First-principles data

r2SCAN meta-GGA predicts that Ge4S3Se5 in No. 5 has a mean electron effective mass of 1.16 electron masses.
DFT (PBE) predicts that TaSi3C4 in No. 156 (+3% uniaxial strain along [11-20]) has a volume of 11.6 Å³ per atom.